DFT results

Compound & Symmetry & Case & Theory & Density of states within about 0.2 eV of the Fermi energy [states/eV per atom] \\
\hline
CuPt2(001) surface & Pnma & 8.1 Å slab & DFT-r2SCAN & 0.953 \\